LAK on r2SCAN+rVV10 geometries run on 2H-WSe2 (P63/mmc) with Re on 2% of the W sites (3.2×10²⁰ cm⁻³), bulk layered crystal, periodic array of neutral dopants, at the undoped r2SCAN+rVV10 lattice, site symmetry mm2, no spin-orbit coupling (remark: not checked against measurements; another form is close in energy, and other methods may prefer it) finished: share of the conduction band edge on Re = 3.6 %, spin splitting of the conduction band edge (minority minus majority) = -0.039 eV